compound	space group	theory	result
TaNb2W2	Cmcm, #63	r²SCAN	elastic constant (C11) 336 GPa; elastic constant (C12) 184 GPa; elastic constant (C13) 172 GPa; elastic constant (C22) 307 GPa; elastic constant (C23) 209 GPa; elastic constant (C33) 298 GPa
C5H4ClNO	Fdd2	r²SCAN+rVV10	energy above hull 316 meV/atom; cohesive energy 4.95 eV/atom; density 1.65 g/cm³